DFT results

crystal & system & method & remark & Rh-C bond length in the transition state (breaking bond) [Å] & abs(ν$_{imag}$) at the TS, rigid slab [cm^-1] & transition-state net Bader charge of the adsorbate [e] & zero-point vibrational energy correction to the forward reaction barrier [eV] \\
\hline
RhCl(CO)* fragmentation step giving RhCl* + CO* on an Rh(100) slab & - & rev-vdW-DF2 & - & 2.72 & 141 & -0.43 & -0.02 \\
reaction Rh(Me-amd)(CO)* → Rh(Me-amd)* + CO* on Si-terminated MnP-type RhSi(011) (axes b < a < c) precovered with 15.2 Si per nm² & 1.58 nm² cell, Me-amd: N,N'-dimethylacetamidinate & rev-vdW-DF2 & the barrier may be far too high, as the path may not begin at the reactant's lowest pose; the surface itself rearranges & 3.03 & 125 & -1.94 & -0.04 \\
the reaction RhCl(CO)2* → RhCl(CO)* + CO* on Al/Rh-terminated RhAl(110) precovered with 15.8 Rh per nm² & 1.01 nm² cell & rev-vdW-DF2 & the surface itself rearranges & 2.67 & 87 & -0.53 & -0.01 \\